r²SCAN+rVV10 run on orthorhombic Hg6B8O15 (space group Cmcm) finished: formation enthalpy = -1.87 eV atom⁻¹
r²SCAN+rVV10 run on YPtAs-type BaPtAs (space group P63/mmc) finished: formation enthalpy = -1.12 eV atom⁻¹
r²SCAN run on CaNiO3 (space group R-3), no spin finished: formation enthalpy = -1.82 eV atom⁻¹
r²SCAN run on orthorhombic La2AlSi2 (space group Cmcm) finished: formation enthalpy = -0.74 eV atom⁻¹
r²SCAN run on orthorhombic Mg2VO4 (space group Imma) finished: formation enthalpy = -2.84 eV atom⁻¹
r²SCAN+rVV10 run on hexagonal NaPt3Tl2 (space group P6_3/mmc) finished: formation enthalpy = -0.19 eV atom⁻¹
r²SCAN run on rhombohedral Pb2TiTcO6 (space group R-3) finished: formation enthalpy = -2.01 eV atom⁻¹
r²SCAN run on NaCu2CmF8 (space group I422) finished: formation enthalpy = -2.85 eV atom⁻¹
r²SCAN+rVV10 run on hexagonal Ba3Ca3TlBi2 (space group P-62m) finished: formation enthalpy = -0.85 eV atom⁻¹
r²SCAN run on LaPtBe (space group P63/mmc) finished: formation enthalpy = -0.81 eV atom⁻¹
GGA-PBE run on Na2S2O6 (space group P21/c) finished: formation enthalpy = -1.56 eV atom⁻¹ [expt.: Na2S2O6 (phase not stated): formation enthalpy -399.9 kcal/mol (298 K)]
r²SCAN+rVV10 run on tetragonal CsTlF3 (space group I4/m) finished: formation enthalpy = -2.48 eV atom⁻¹
rev-vdW-DF2 run on tetragonal Ba2Pd3O4Br2 (space group I4/mmm) finished: formation enthalpy = -1.33 eV atom⁻¹
r²SCAN run on monoclinic Sr2Ti3O8 (space group C2/m) finished: formation enthalpy = -3.38 eV atom⁻¹
r²SCAN+U run on monoclinic FeV3O8 (space group Cm) finished: formation enthalpy = -2.25 eV atom⁻¹
r²SCAN run on V2Fe3Ni9P7 (space group P-6) finished: formation enthalpy = -0.54 eV atom⁻¹